Calculated properties

Q: What does r2SCAN on r2SCAN+rVV10 geometries give for a C atom (in C2H6In; bonded to 3 H and In; C-In 2.15 Å) of the adsorbed product of the step O-H* + InMe3 → O-InMe2* + CH4 on amorphous Al2O3 with 7.2 OH per nm² (coverage 0.90 per nm²) (remark: one small patch, and a learned potential made the glass; the surface is metastable, as it has a lower form; the product may have lower forms)?
A: The atoms-in-molecules (AIM) charge on C in the ground state is -0.38 e, the net Bader charge of the core-ionized carbon atom, core-hole charge included is -1.23 e and the adsorbate's uptake of Bader electrons in response to core ionisation (overstates the charge transfer) is 0.15.

Task: estimate the HSE06 on r2SCAN geometries result for a Ga atom (neighbours O at 1.79, 1.82, 1.83 and 1.85 Å; nearest metal Ga at 2.91 Å; 4.41 Å from the defect) at an O vacancy holding one H (charge 0; as H on metal; the missing O was bonded to 2 In and 1 Ga; nearest metals Ga at 1.8 Å, In at 2.3 Å, Zn at 2.9 Å, In at 3.0 Å and Ga at 3.1 Å) in amorphous InGaZnO4 of low density (4.75 g/cm³) (remark: not checked against measurements; a learned potential made the glass; this method's Ga and In couplings were 30 to 70% too small in two measured radicals; the isotropic part lacks core polarization; this form is never the stable one in HSE06).
Answer: isotropic ⁶⁹Ga hyperfine interaction A_iso 66.6 MHz, principal hyperfine parameter Aii(⁶⁹Ga), smallest by absolute value 62.5 MHz, ⁶⁹Ga hyperfine coupling Ayy (intermediate-magnitude principal value) 62.8 MHz and principal ⁶⁹Ga hyperfine coupling constant of largest magnitude 74.6 MHz

Q: What does DFT-HSE06 give for V_Si decorated with H near the a-SiO2/a-InGaZnO4 interface (d_int = 1.8 Å (in a-SiO2, from interface #1)) (remark: one site in one model; this method missed its lab check)?
A: The isotropic HFCC (17O) of the atom with the largest spin population, charge state +1 is -41.0 MHz.

Q: What does DD-PBE0 on HSE06 geometries give for the As_Ga–B_Ga center in gallium arsenide (GaAs) (charge +1, spin 1/2, about Cs symmetry, nucleus: As with 3 Ga at 2.46 to 2.47 Å and 1 As at 2.57 Å, 4.5 Å from the atom with the most spin) (remark: the isotropic part lacks core polarization)?
A: The ⁷⁵As isotropic hfcc is 195 MHz and the axial component T of the As-75 hyperfine tensor (A∥ = a_iso + 2T) is 65.2 MHz.

Task: estimate the transition-state theory with Eckart tunneling on CCSD(T)//ωB97X-D3(BJ) result for the gas-phase reaction GeH4 + (CH3)2NNH2 → GeH3NHN(CH3)2 + H2 (remark: the same calculation in ωB97M-V missed its lab check on rates; its basis overbinds saddles with such heavy atoms, so the barrier is probably too low).
Answer: log10 of the high-pressure-limit rate constant (cm³ molecule⁻¹ s⁻¹) at 100 °C -42.1, log10 of the high-pressure-limit rate constant (cm³ molecule⁻¹ s⁻¹) at 200 °C -36.2, log10 of the high-pressure-limit rate constant (cm³ molecule⁻¹ s⁻¹) at 300 °C -32.2 and log10 of the high-pressure-limit rate constant (cm³ molecule⁻¹ s⁻¹) at 400 °C -29.3

Q: What does binary-encounter-Bethe (BEB) theory on G0W0 levels//ωB97X-D3(BJ) give for gaseous GaH3(NCMe) (name: (acetonitrile)trihydridogallium) (remark: not checked against measurements)?
A: The electron-impact TICS at 10 eV is 0.0231 Å², the electron-impact TICS at 12 eV is 0.681 Å², the electron-impact TICS at 15 eV is 1.82 Å², the electron-impact TICS at 20 eV is 4.07 Å², the electron-impact TICS at 30 eV is 7.44 Å² and the electron-impact TICS at 50 eV is 10.3 Å².

Q: What does PBEsol ΔSCF on HSE06 geometries give for an O atom (bonded to 1 Ga at 1.88 Å, 2 Zn at 1.97 to 2.02 Å and 1 Hf at 2.30 Å; 2.6 Å from the defect's centre; 0.8 Å into the amorphous InGaZn4O7 from the interface) at an O vacancy with added F (charge +1; 1.8 Å into the amorphous HfO2 from the interface) in a stack of amorphous HfO2 on amorphous InGaZn4O7 (remark: atoms' shifts narrowly missed their lab check; one small model of the interface)?
A: The oxygen 1s binding energy minus its average over the interior of the amorphous InGaZn4O7 lacking the defect is 0.59 eV, the initial-state contribution to the O 1s core-level shift relative to the mean line position inside defect-free amorphous InGaZn4O7 is 0.32 eV and the core-hole relaxation contribution to the O 1s chemical shift vs. the defect-free a-InGaZn4O7 interior average is 0.27 eV.

Q: What does DFT-r2SCAN give for a free-standing (101) nanofilm (thickness 1.27 nm) of Os2Al3 intermetallic (space group I4/mmm) (21 atomic layers, symmetric Al termination, as-cut d12 = 0.59 Å to the subsurface Al layer) (remark: magnetic here, unlike the bulk, perhaps spuriously; functionals differ widely on its moments)?
A: The maximum atomic magnetic moment is 0.37 μB, the algebraically smallest magnetic moment on any atom (largest moment defined as positive) is 0.00 μB and the summed site magnetic moments Σm_i per 21-atom cell is 0.86 μB.

Q: What does r2SCAN+rVV10 give for S diffusion along the coincidence interface of Cu(111) with two sheets of graphene (matched at 12:13 surface cells, rotated by 16.1°, graphene strained by -1.5% and -1.5%) (remark: the same calculation in r2SCAN missed its lab check; an idealized interface)?
A: The segregation energy from the energetically most favorable site in bulk copper (negative if exothermic) is -1.52 eV.

Task: estimate the DFT-r2SCAN result for a Ga atom (bonded to 4 O; 3.32 Å from the defect) at interstitial H (charge -1; as a hydroxyl; nearest metals Ga at 2.4 Å, Ga at 2.7 Å, In at 2.8 Å, In at 3.0 Å and Ga at 3.1 Å) in amorphous In-Ga-Zn oxide (In:Ga:Zn = 1:4:1) (remark: such values missed their lab check; a learned potential made the glass; metals trap two of the electrons, and in HSE06 such forms are almost never as stable as charge +1; the sign means little, as η is near 1).
Answer: nuclear quadrupole coupling constant C_Q of ⁷¹Ga -25.1 MHz and quadrupolar asymmetry parameter ηQ 0.96

Task: estimate the HSE06 ΔSCF on r2SCAN+rVV10 geometries result for a surface Ga atom (bonded to 5 O; 1.7 Å below the adsorbate-free surface's top heavy atom) beside reacted GaMe3 (split into C2H6Ga (on O) and CH3 (on Ga)) on β-Ga2O3 (010) surface without adsorbates (surface concentration Γ = 0.73 nm⁻²) (remark: its lab check passed, but had no case like this; the surface is metastable, as it has a lower form; other products may be lower).
Answer: gallium 2p3/2 core-electron binding energy shift (ΔCEBE) from the same level in the substrate 0.37 eV

Task: estimate the r2SCAN on r2SCAN+rVV10 geometries result for an O atom (in C7H9O3Ru; bonded to O and C; one of 2 alike) of the adsorbed product of the step O-Ru(EtCp)* + O3 → O-Ru(EtCpO3)* (earlier: Ru(EtCp)(dmpd) binds at O-H and loses dmpd as Hdmpd; dmpd = 2,4-dimethylpentadienyl) on α-cristobalite SiO2 (101) with silanol number αOH = 4.9 nm⁻² (single silanols) (surface concentration Γ = 0.61 nm⁻²) (remark: the product may have lower forms).
Answer: atoms-in-molecules (AIM) charge on O in the ground state -0.53 e and full span of initial-state O 1s XPS shifts within the set of like atoms (highest − lowest) 0.18 eV

Task: estimate the r2SCAN+rVV10 result for the reaction GeH3SiH3(g) + H* → SiH3* + GeH4(g) (exchange with a surface group; the two bonds swap partners) at a surface Ge atom on H-covered Ge(110) (1.36 nm² cell).
Answer: d(Si-Ge) of the new bond, product 2.39 Å

Task: estimate the r2SCAN+rVV10 on rescaled rev-vdW-DF2 geometries result for F penetration into Ir(111) (the most weakly bound atom of an adsorbed layer of 5.2 F atoms/nm² (3 per cell), with the others left on the surface, from its most stable site on the surface to that 2.15 to 4.3 Å deep) (remark: not checked against measurements; metastable, as a structure with another adatom moved lies lower; the saddle leads to a state with a displaced host atom; the saddle leads to a state with another adatom moved).
Answer: effective barrier for the overall process, ZPE not included 6.55 eV

Task: estimate the PBEsol ΔSCF on r2SCAN+rVV10 geometries result for a C atom (bonded to 3 H and O; one of 4 alike) of intact adsorbed Ti(OMe)4 on (OH + H)/Si(100)-(2×1) (one pair per dimer, all OH on one side of the row) (surface concentration Γ = 0.85 nm⁻²) (remark: its lab check passed, but had no case like this; the surface is metastable, as it has a lower form; at best metastable, as a reacted form is lower).
Answer: C 1s core-level binding energy (CLBE, from the surface's pre-adsorption vacuum level, aligned to one measured peak) 291.01 eV

Q: What does rev-vdW-DF2 give for Mo(N(CH3)2)4 adsorbed on Si-terminated tetragonal MoSi2(112) precovered with 4.8 CH3 per nm² (surface cell area 1.65 nm²) (remark: this method missed its lab check on clean surfaces; an adsorbed state may be short-lived; it binds differently on the clean surface)?
A: The shift in adsorption energy vs. the clean surface (positive if weaker) is 2.36 eV.

Task: estimate the TASK result for indium on the aluminum site near the interface of a-Al2O3 on a-In3GaZn2O8 (a-In3GaZn2O8 side, 0.4 Å from interface 1, site with 5 O nearest neighbors) (remark: one site in one model; shallow levels aren't counted).
Answer: charge state stable throughout the band gap of amorphous In3GaZn2O8 0.00 e

Q: What does HSE06 on r2SCAN geometries give for an O atom (bonded to 1 In, 1 Ga and 2 Zn; 2.79 Å from the defect) at an O vacancy holding one H (charge +1; as H on metal; the missing O was bonded to 1 In, 1 Ga and 1 Zn; nearest metals Zn at 1.9 Å, In at 2.2 Å, In at 3.0 Å, Zn at 3.1 Å and Zn at 3.1 Å) in amorphous mixed oxide of indium, gallium and zinc in the atomic proportions 2:1:3 (remark: such values missed their lab check; a learned potential made the glass; includes a lasting rearrangement of the glass)?
A: The NQCC C_Q for ¹⁷O is 1.06 MHz.

Q: What does rev-vdW-DF2 give for Al(CH3)3* → Al(CH3)2* + CH3* on (CH3)3CN-precovered Mo(321) (3.0 (CH3)3CN/nm²) (surface cell area 1.67 nm²) (remark: this method missed its lab check on clean surfaces' barriers; the layer has a lower arrangement that the search missed; the layer rearranges into a higher form than its reference, and a lower one may exist; the search may have missed a lower arrangement of the layer; the clean surface's cell may differ in width; the clean surface's value is doubtful)?
A: The transition-state energy relative to that on the clean surface, both referenced to the gas phase is 1.51 eV.

Q: What does harmonic transition-state theory on RPBE//rev-vdW-DF2 give for the reaction AlH2(Cp)* → AlH2* + (Cp)* on Al/Cu-terminated η2-CuAl(001) (axes b < c < a) (remark: the saddle has no imaginary mode on a rigid slab)?
A: The lg(k_fwd/s⁻¹) at 200 °C is 5.6, the lg(k_fwd/s⁻¹) at 300 °C is 6.8, the lg(k_fwd/s⁻¹) at 400 °C is 7.6, the log10(k_rev/s⁻¹) at 300 °C, per site at unit coverages is 7.7 and the log10 of the reaction probability per incident gas molecule at 300 °C is -0.3.

Q: What does PBE0-D3(BJ)//ωB97X-D3(BJ) give for gaseous Mo(GeH3O)(OH)Cl2 (remark: the singlet is spin-contaminated, so the true gap may be twice this)?
A: The singlet–triplet gap (ES − ET) is 34.3 kJ/mol.

Q: What does PBEsol at r2SCAN's lattice give for a vacancy of B next to interstitial H in BN (space group F-43m) (charge -1, C1 but nearly C3v symmetry)?
A: The H-N bond distance at the defect site is 1.060 Å and the d(H···N) from the defect H to the closest acceptor it faces is 1.903 Å.

Task: estimate the DFT-HSE06 result for Ga substituting for Al near the interface of Al2O3 on Al0.25Ga0.75N(0001) (2.8 Å deep in a-Al2O3 on Ga-face Al0.25Ga0.75N (0001), interface 1, 6 O neighbours) (remark: one site in one model; shallow levels aren't counted).
Answer: lowest-energy charge state over the entire Al0.25Ga0.75N bandgap 0.00 e

Task: estimate the rev-vdW-DF2 result for SiH3N(CH3)2 adsorbed on Si-terminated MnP-type RhSi(011) (axes b < a < c) precovered with 12.6 Si per nm² (surface cell area 1.58 nm²) (remark: this method missed its lab check on clean surfaces; an adsorbed state may be short-lived; it may split as it lands; the search may have missed a lower arrangement of the layer; it binds differently on the clean surface).
Answer: shift in adsorption energy vs. the clean surface (positive if weaker) 0.92 eV

Task: estimate the rev-vdW-DF2 with HSE06 band edges result for the point defect Bi_Ga in gallium aluminum antimonide (GaAlSb2) (space group P-4m2) (chemically ordered alloy, elemental reservoirs (Δμi = 0 for all species)) (remark: not checked against measurements).
Answer: formation energy for EF in the middle of the band gap 1.64 eV and energetically most favorable charge state, Fermi level halfway between VBM and CBM 0.00 e

Task: estimate the r2SCAN-D4//ωB97X-D3(BJ) result for an intermediate of the gas-phase reaction WF6 + Si(NH2)(OSiH3)3 → W(NH2)F5 + SiF(OSiH3)3 (singlet, with both the old and the new bonds; second reactant: a molecular model of an amino group on oxide; surface modeled: silicon oxynitride) (remark: not checked against measurements).
Answer: ΔH_298 with respect to the isolated reactants 27.2 kJ/mol

Task: estimate the RPBE-D3//r2SCAN+rVV10 result for EtSH adsorbed on InP(100)-(2×2), ending in P dimers with one H each (coverage 0.72 × 10¹⁴ cm⁻², molecular state) (remark: not checked against measurements).
Answer: E_slab+ads − E_slab − E_ads,free -0.51 eV

Task: estimate the RPBE//rev-vdW-DF2 result for the reaction Ni(CH2CHCH2)(Cp)* → Ni(Cp)* + CH2CHCH2* on Si-terminated NiSi2(111) precovered with 15.6 Ni per nm² (1.15 nm² cell) (remark: this method puts whole depositions too far uphill).
Answer: ΔrE for separately adsorbed species -0.81 eV

Task: estimate the rev-vdW-DF2 result for SiH2Cl2 adsorbed on silicon-terminated IrSi(011) (lattice axes b < a < c) with a precoverage of 10.2 F per nm² (surface cell area 1.57 nm²) (remark: this method missed its lab check on clean surfaces; the surface itself rearranges; the layer rearranges into a lower form than its reference; an adsorbed state may be short-lived; it may split as it lands; the layer has a lower arrangement that the search missed; the search may have missed a lower arrangement of the layer; may include a further rebuilding of the surface).
Answer: chemisorption or physisorption energy (negative if bound) -0.10 eV

Task: estimate the PBEsol on rescaled r2SCAN geometries result for C migration by the interstitial mechanism in RuO2 (space group P42/mnm) (remark: not checked against measurements; run without spin, though r2SCAN would give the crystal moments; one hop wasn't confirmed by a DFT saddle, so a barrier may be higher).
Answer: activation energy for migration along [001] neglecting zero-point energy 0.92 eV and activation energy for migration parallel to [001] including r2SCAN zero-point energy 0.87 eV

Task: estimate the PBEsol (partly with r2SCAN force constants) + T-matrix and Boltzmann transport result for Se on C's site in C (space group Fd-3m) (charge +1, 1 unpaired electron, no free-carrier scattering, 1e20 defects/cm³) (remark: the same calculation in r2SCAN missed its lab check on dopants that give free carriers; leaves out scattering by the defect's spin or reorientation; from a small supercell, whose images affect the defect strongly).
Answer: mean phonon relaxation rate due to defect scattering at 4 THz 99 ns⁻¹, mean phonon relaxation rate due to defect scattering at 6 THz 100 ns⁻¹, mean phonon relaxation rate due to defect scattering at 8 THz 480 ns⁻¹, mean phonon relaxation rate due to defect scattering at 12 THz 180 ns⁻¹, mean phonon relaxation rate due to defect scattering at 16 THz 160 ns⁻¹ and mean phonon relaxation rate due to defect scattering at 24 THz 140 ns⁻¹

Task: estimate the LAK on r2SCAN geometries result for a Zn atom (bonded to 4 O at 1.91 to 2.04 Å) in amorphous mixed oxide of indium, gallium and zinc in the atomic proportions 2:1:1 (defect-free quenched configuration #8) (remark: such values missed their lab check; a learned potential made the glass).
Answer: electric quadrupole interaction constant C_Q(⁶⁷Zn) 13.9 MHz